Simulation summary

- MnFe4 [C2/m]: r2SCAN density of electronic states g(E) within roughly 0.2 eV on either side of the Fermi level 1.062 states/eV per atom, electron spin polarization in an energy window around E_F -1.71 %, maximum local spin moment 2.852 μ_B
- Ni3P2 [P-4m2], +3% strain along [100], no Poisson relaxation: LDA density of electronic states g(E) within roughly 0.2 eV on either side of the Fermi level 0.760 states/eV per atom
- CsTlRuCl6 [F-43m]: r2SCAN density of electronic states g(E) within roughly 0.2 eV on either side of the Fermi level 0.746 states/eV per atom, electron spin polarization in an energy window around E_F -100 %, maximum local spin moment 1.467 μ_B
- MgAu5Zn2 [I4/mmm], on the lattice of MgAu5Ag2: HSE06 density of electronic states g(E) within roughly 0.2 eV on either side of the Fermi level 0.254 states/eV per atom
- Cu3BiO4 [I-42m]: r2SCAN density of electronic states g(E) within roughly 0.2 eV on either side of the Fermi level 0.507 states/eV per atom, electron spin polarization in an energy window around E_F -55.47 %, maximum local spin moment 0.338 μ_B
- Al5N3PSb [R3m], keeping the Al5N3PAs lattice: PBEsol density of electronic states g(E) within roughly 0.2 eV on either side of the Fermi level 0.255 states/eV per atom
- Pt2Cu3 [R-3m]: r2SCAN density of electronic states g(E) within roughly 0.2 eV on either side of the Fermi level 0.424 states/eV per atom
- In3BP4 [R-3m], at a pressure of 6 GPa: BEEF-vdW (remark: doubtful: the k-mesh, or the interpolation on it, may be too coarse) density of electronic states g(E) within roughly 0.2 eV on either side of the Fermi level 0.405 states/eV per atom